Computed values

boron nitride (BN) (No. 216), nitrogen-on-boron antisite, in its lowest form at each charge / HSE06 (remark: not checked against measurements) / transition level above the valence band top at a hydrostatic volume change of -1.5% (+1/0) 2.839 eV / transition level above the valence band top at a hydrostatic volume change of +1.5% (+1/0) 2.809 eV / transition level above the valence band top at -2% biaxial strain in the (001) plane in the most favourable orientation (+1/0) 2.743 eV / transition level above the valence band top at +2% biaxial strain in the (001) plane in the most favourable orientation (+1/0) 2.603 eV / transition level above the valence band top at -1% strain under uniaxial stress along [110] in the most favourable orientation (+1/0) 2.754 eV / transition level above the valence band top at +1% strain under uniaxial stress along [110] in the most favourable orientation (+1/0) 2.742 eV
amorphous Si3N4 with 4.3 NH2 and 4.3 NH per nm², tetrakis(ethylmethylamido)hafnium adsorbed on a full inhibitor layer of acetic acid (bound by AcOH + NH2* → C2H3O2* + NH3; 4.3 per nm²), 1.16 nm² cell, gas at 10 Pa / transition-state theory on ωB97M-V//r²SCAN+rVV10 (remark: not checked against measurements; crowded by its periodic images; one patch of a glass that a learned potential made; the slab has a lower form; with estimated vibrations) / log10 of the equilibrium fractional coverage by the intact molecule, ignoring reactions (250 °C) -6.7
interstitial O in amorphous In-Ga-Zn oxide (In:Ga:Zn = 2:1:2), at a site where it rests at charge 0 as a peroxide ion, with O bonded to Ga at 2.12 Å, In at 2.23 Å, and O bonded to Ga at 1.94 Å, Zn at 1.97 Å / DD-PBE0 (remark: a learned potential made the glass; not checked against measurements, and a related check on crystals missed; a single hole may be bound too weakly; one site in one model) / effective correlation energy U -0.86 eV
elementary step CH3N(CH3)CH2C(CH3)(O)O* + * → CH3N(CH3)CH2C(CH3)O* + O* on Cu(111) / harmonic transition-state theory on RPBE//rev-vdW-DF2 (remark: a lower minimum than the products' lies just after the saddle) / log10 of the backward rate constant in s⁻¹ (300 °C, per site at unit coverages) 10.2
iridium (Ir) (No. 225), one sulfur atom captured by a single vacancy, S next to 8 Ir, including the vacancy's formation, S taken from H2S with release of H2 / r²SCAN (remark: not checked against measurements) / solution energy (without zero-point energy) 2.71 eV / solution energy (with zero-point energy) 2.62 eV
neutral Co atom interacting with a neutral Os atom in vacuum, lowest electronic state found, relative to the separate atoms / scalar-relativistic Hartree-Fock (remark: not checked against measurements) / interaction energy (0.35 Å apart) 7353.5 eV / interaction energy (0.4 Å apart) 4959.6 eV / interaction energy (0.45 Å apart) 3462.4 eV / interaction energy (0.5 Å apart) 2484.4 eV / interaction energy (0.6 Å apart) 1334.4 eV / interaction energy (0.7 Å apart) 722.7 eV
α-cristobalite SiO2(101) surface with 4.9 single silanol groups per nm², Mo atom (in Cl3H2MoN; bonded to N and 3 Cl, and to O of the surface) of the adsorbed product of the step O-MoCl4* + NH3 → O-MoCl3(NH2)* + HCl (earlier: MoCl5 binds at O-H and loses Cl as HCl), coverage 0.61 per nm² / PBEsol ΔSCF on r²SCAN+rVV10 geometries (remark: its lab check passed, but had no case like this; its calibration, in a metal, may not carry over; the product may have lower forms; about the mean of a spin-split line; functionals disagree widely; less sure for a transition metal in a compound) / core-level Mo 3d5/2 binding energy (from the vacuum level of the adsorbate-free surface, calibrated to one measured line) 237.61 eV
InF3(01-12), reaction In* + 3 F* + 3 C2H6(g) → In vacancy + In(C2H5)3(g) + 3 HF(g) at a top In atom (originally bonded to 6 F), 1.17 nm² cell / RPBE//r²SCAN+rVV10 (remark: r2SCAN+rVV10 missed its lab check on which materials etch) / overall reaction energy per atom removed 6.28 eV